First-principles data

When a loss peak (mostly the scissor of NH2 bonded to Hf) in the infrared difference spectrum (after less before, reacting groups only, field normal to the surface, 20 cm-1 line width) of the step N-HfCl(NH2)2* + NH3 → N-Hf(NH2)3* + HCl (earlier: HfCl4 binds at N-H and loses Cl as HCl, then NH3 replaces the grafted group's Cl with NH2, releasing HCl (twice)) on β-Si3N4(0001) with 6.0 NH2 and 6.0 NH per nm² (1.5 nm² cell) is calculated with r²SCAN+rVV10 (remark: not checked against measurements; the product may have lower forms), the per-cell reduction in infrared intensity IIR, from peak height as a single-line equivalent is 43 km/mol.
When a loss peak (mostly the O-H stretch of weakly hydrogen-bonded OH bonded to Si) in the infrared difference spectrum (after less before, reacting groups only, field normal to the surface, 20 cm-1 line width) of the step O-SiMe3* + Al2Me6 → O-Al2Me5* + SiMe4 (earlier: SiMe3(NMe2) binds at O-H and loses NMe2 as HNMe2) on hydroxylated (101) face of α-cristobalite SiO2 with 4.9 OH nm⁻² present as single silanols (1.6 nm² cell) is calculated with r²SCAN+rVV10 (remark: not checked against measurements; the product may have lower forms), the per-cell reduction in infrared intensity IIR, from peak height as a single-line equivalent is 37 km/mol.
We ran r²SCAN+rVV10 on a loss peak (mostly the N-H stretch of weakly hydrogen-bonded NH bonded to three Al) in the infrared difference spectrum (after less before, reacting groups only, field normal to the surface, 20 cm-1 line width) of the step N-H* + MoO2Cl2 → N-MoO2Cl* + HCl on NH2/H-terminated AlN(10-10) (one NH2 on each surface Al, one H on each surface N) (0.9 nm² cell) (remark: not checked against measurements; the product may have lower forms) and found that its per-cell reduction in infrared intensity IIR, from peak height as a single-line equivalent is 16 km/mol.